Computed values

With rev-vdW-DF2, we obtain for an ordered monolayer of the aminosilane C8H21NSi (O-H* + R-SiMe2(NMe2) → O-SiMe2R* + HNMe2, R = butyl) on α-quartz SiO2(0001) surface with a geminal silanol density of 9.7 nm⁻² (remark: this kind of calculation missed its lab check) a most stable coverage by energy per molecule (among 1.95, 2.44 and 3.25) of 1.95 molecules/nm². With ωB97M-V/C-PCM//B3LYP-D4 with no outer waters, we obtain for the aqueous equilibrium [AsO2(HO2)2]⁻ + H2O2 + H2O ⇌ [As(HO2)3(OH)3]⁻ (ligand, in any protonation state: peroxide) (remark: not checked against measurements, and ωB97M-V/SMD's mean absolute error on binding constants is 8.1 log units) a log K at 25 °C of -0.5. With PBE0-D3(BJ)/SMD//B3LYP-D4, we obtain for the aqueous oxidation of the Ge-Ge bond of GeH2(GeH3)-GeH3 (a cluster model of germanium) by H2O2 with NH3 (3 further explicit waters, etchant at 1 mol/L, its parts already together, one-step oxidation) (remark: this method missed its lab check; the change with temperature is unreliable; ωB97M-V's barriers for Ge and SiGe are far above those from measured etch rates) a base-10 logarithm of the per-bond Eyring rate in s⁻¹ at 80 °C and a pre-associated etchant concentration of 1 mol L⁻¹ of -8.4. With ωB97X-D3(BJ), we obtain for the transition state of the gas-phase reaction HF + SiH(NH2)3 → H2 + SiF(NH2)3 (singlet path; second reactant: a molecular model of a hydride on nitride; surface modeled: silicon nitride) a r_Si–F (forming bond) of 2.05 Å and a Mayer bond order of the forming Si-F bond of 0.45.